According to DFT-HSE06, O_i point defect near the interface of a-HfO2 on a-In2O3 (1.7 Å into the amorphous HfO2 from interface 2, bonded to 2 In + 1 O at charge +2, bonded to 2 Hf + 1 In at charge -2) (remark: one site in one model; a metastable level; includes a wider rearrangement of the stack; the defect moves or rebonds away from this site; not converged with the cell's size; this method missed its lab check; includes rebonding) has a vertical charge transition level above the VBM of amorphous In2O3 (charge -1 → -2) of 2.99 eV, a Franck-Condon shift in the final state of the -1 → -2 charge transition of 1.85 eV and a configuration coordinate displacement ΔQ for the -1/-2 transition of 12.8 amu^½ Å.